Computed values

Calculations on the gas-phase abstraction TaI5 + CH3 → TaI4 + CH3I with PBE0-D3(BJ)//ωB97X-D3(BJ) (remark: the same calculation in ωB97M-V missed its lab check on transition metals' reaction enthalpies; strong spin-orbit coupling is left out) yield a heat of reaction ΔH at 298 K of -53.9 kJ mol⁻¹.
With ωB97M-V/SMD//B3LYP-D4 with 12 explicit outer waters, we obtain for [Zr(CO<sub>3</sub>)(OH)<sub>2</sub>(H<sub>2</sub>O)<sub>3</sub>] in aqueous solution (pentagonal bipyramidal, singlet, ligand bound by 2 O; ligand, in any protonation state: carbonate) a total IAO charge on the outer water molecules of 0.23 e.
With ωB97M-V/SMD//B3LYP-D4, we obtain for the aqueous cleavage of the Sc-O bond of Sc(OH)F(H2O)-OSc(OH)2(H2O) (a cluster model of Sc2O3) by water (3 further explicit waters, in pure water, hydrolysis) (remark: this method missed its lab check; includes the metal's uptake of water; the metal may hold too few waters; forms with a further bridge, which can be much lower, were left out) a complexation free energy at 25 °C (reactant complex minus separated reactants) of -54.2 kJ mol⁻¹, a free energy change from the separate reactants to the Sc-O bond-breaking transition state at 25 °C of -6.7 kJ mol⁻¹ and a G(product complex) − G(separated reactants) at 25 °C of -37.4 kJ mol⁻¹.
With vdW-DF2, we obtain for SiH2(NHtBu)2 adsorbed on bare NiSi(010), in the setting Pnma, whose b is the shortest axis (coverage 0.44 per nm², intact) (remark: not checked against measurements; the thin slab distorts; the surface is metastable, as it has a lower form) an adsorbate binding energy E<sub>b</sub> (more negative = stronger binding) of -0.48 eV.
With PBEsol on HSE06 geometries, we obtain for a vacant O site next to C replacing O (Va<sub>O</sub>–C<sub>O</sub>) in baddeleyite-type HfO<sub>2</sub> (charge -1, spin 1/2, on the O site with 4 Hf at a mean 2.20 Å and the O site with 3 Hf at a mean 2.08 Å, about C1 symmetry, nucleus: Hf with 6 O at 2.03 to 2.24 Å, with the most spin) a spin density integrated over the atom's Voronoi cell of 0.297 electrons.
Calculations on a vacant In site next to Li replacing Zn (Va<sub>In</sub>–Li<sub>Zn</sub>) in monoclinic Ga1 In1 O4 Zn1 (space group P2/m) (ordered-cation cell, In site, coordination number 6 (O), d<sub>avg</sub> = 2.19 Å, M = 2 μB (q = 0), M = 1 μB (q = -1)) with DD-r²SCAN (remark: the same atoms are lower as another defect; such values missed their lab check) yield an emission linewidth at 0 K for electron capture by the 0 charge state of 0.52 eV.
Calculations on Fe occupying an interstitial site at a (111) extrinsic fault in cubic Ge (space group Fd-3m) (net charge 0 e) with PBEsol on rescaled r²SCAN geometries (VASP) (remark: not checked against measurements; the reference site may not be converged) yield an E<sub>seg</sub> at the lowest-energy site in or beside the fault (negative means bound) of -0.169 eV.
Calculations on a free-standing (110) slab of polar orthorhombic (Pca21) ZrO<sub>2</sub> with 8 cation layers (polar axis: c, biaxial strain: -3%, adsorbates: none) with r²SCAN+rVV10 (remark: not checked against measurements; it may have no barrier to the lower form; only metastable) yield a ⟨d<sub>bond</sub>⟩ in cation layer 7 from the higher-E<sub>vac</sub> face of 2.115 angstrom and a ⟨d<sub>bond</sub>⟩ in cation layer 8 from the higher-E<sub>vac</sub> face of 2.062 angstrom.
With CCSD(T)//ωB97X-D3(BJ), we obtain for the gas-phase dissociative electron attachment e⁻ + SnMe3(NH2) → SnMe2(NH2)⁻ + CH3 (remark: not checked against measurements) a reaction threshold energy from thermochemistry at 0 K of 1.20 eV.
With r²SCAN+rVV10//rev-vdW-DF2, we obtain for CHCHCCH adsorbed on the Rh(211) surface (remark: the same calculation in rev-vdW-DF2 missed its lab check; the slab's lower magnetic state isn't used) a ΔE<sub>form</sub> (ref. CH<sub>4</sub>(g) and H<sub>2</sub>(g)) of 3.77 eV.
Calculations on the reaction Ru(dmbd)(CO)3 → Ru(CO)3* + dmbd* (Ru(dmbd)(CO)3 = tricarbonyl(2,3-dimethylbutadiene)ruthenium) at a full inhibitor layer of ethanol (bound by EtOH → C2H5O* + ½ H2; 4.7 per nm²), less one molecule per cell, on Cu (111), bare (slab cell with a surface area of 1.48 nm²) with rev-vdW-DF2//r²SCAN+rVV10 (remark: not checked against measurements; from a constrained structure, not a true saddle; the inhibitors move aside, over an unknown barrier) yield a TS energy relative to separated reactants of 0.18 eV and an E<sub>TS</sub> − E<sub>IS</sub>, with the adsorbed state as initial state (IS) of 0.73 eV.
With scalar-relativistic r²SCAN, we obtain for a pair of neutral Be and La atoms in vacuum (sign convention: + for a positive La end, state: lowest found) a dipole moment at R = 0.4 Å of 2.04 D, a dipole moment at R = 0.45 Å of 4.54 D, a dipole moment at R = 0.5 Å of 3.07 D, a dipole moment at R = 0.6 Å of -1.42 D, a dipole moment at R = 0.7 Å of -0.22 D and a dipole moment at R = 0.8 Å of 1.15 D.
Calculations on a vacancy of N next to interstitial H in wurtzite GaN (space group P63mc) (charge 0, Cs symmetry) with HSE06 at r²SCAN's lattice yield a mean separation of the defect's hydrogen atom from 2 neighbouring gallium atoms of 1.678 angstrom.
With BEEF-vdW on rev-vdW-DF2 geometries, we obtain for an ordered monolayer of the thiol C2H6S (R-SH → RS* + H*, R = ethyl, H* on a surface anion) on bare (001) surface of the monoclinic polymorph of WO<sub>3</sub> (surface density 3.69 molecules per nm², 2 in each cell) (remark: this kind of calculation missed its lab check; such changes were mostly too negative; protons moved, so the layer isn't quite the equation's product) a work function shift ΔΦ on coating (vacuum-level step, excluding band bending) of -1.93 eV.
With transition-state theory on HSE06-D3(BJ)//r²SCAN+rVV10, we obtain for the reaction O-H* + MoO2Br2 → O-MoO2Br* + HBr at a full inhibitor layer of acetic acid (bound by AcOH + OH* → C2H3O2* + H2O; 3.4 per nm²) on non-crystalline SiO<sub>2</sub> with 4.1 surface OH groups per square nanometer (1.45 nm² supercell, gas pressure 10 Pa) (remark: not checked against measurements; one patch of a glass that a learned potential made; the slab has a lower form; with estimated vibrations) a log10(net TOF / s⁻¹) at 250 °C, without competing reactions of -7.5, a log10(net TOF / s⁻¹) at 400 °C, without competing reactions of -6.1 and a log10(net TOF / s⁻¹) at 550 °C, without competing reactions of -5.1.
Calculations on an O atom (bonded to 3 Ga; 2.80 Å from the defect) at interstitial H (charge -1; as a hydroxyl; nearest metals Ga at 2.5 Å, Ga at 2.6 Å, Ga at 2.6 Å, In at 2.7 Å and Ga at 3.4 Å) in a-In–Ga–Zn–O with cation ratio In:Ga:Zn = 1:2:1 with HSE06 on r²SCAN geometries (remark: such values missed their lab check; a learned potential made the glass; metals trap two of the electrons, and in HSE06 such forms are almost never as stable as charge +1; includes a lasting rearrangement of the glass) yield a nuclear quadrupole coupling constant C_Q of ¹⁷O of 4.44 MHz.